FeGa2Se4 in P-42m (double counting: following, bands: r2scan, kelvin: 600) was studied in r2SCAN+DMFT at 600 K, paramagnetic, where its maximum persistent local magnetic moment along one axis in the paramagnetic state (DMFT) equals 3.78 μ_B and its largest unscreened (instantaneous) local moment along one axis within DMFT equals 3.82 μ_B.
Within PBEsol+DMFT at 600 K with a fixed double counting, paramagnetic, GaRuO4 in P21/c (double counting: fixed, bands: pbesol, kelvin: 600) is found to have a maximum persistent local magnetic moment along one axis in the paramagnetic state (DMFT) of 1.54 μ_B and a largest unscreened (instantaneous) local moment along one axis within DMFT of 2.14 μ_B.
Within r2SCAN+DMFT at 600 K, paramagnetic, In2V2O7 in Fd-3m (double counting: following, bands: r2scan, kelvin: 600) is found to have a maximum persistent local magnetic moment along one axis in the paramagnetic state (DMFT) of 0.95 μ_B.
O'3-sodium nickelate (double counting: following, bands: r2scan, kelvin: 600) was studied in r2SCAN+DMFT at 600 K, paramagnetic, where its maximum persistent local magnetic moment along one axis in the paramagnetic state (DMFT) equals 0.98 μ_B.
MgRuO4 in Cmcm (double counting: following, bands: r2scan, kelvin: 600) was studied in r2SCAN+DMFT at 600 K, paramagnetic, where its maximum persistent local magnetic moment along one axis in the paramagnetic state (DMFT) equals 1.23 μ_B and its largest unscreened (instantaneous) local moment along one axis within DMFT equals 1.92 μ_B.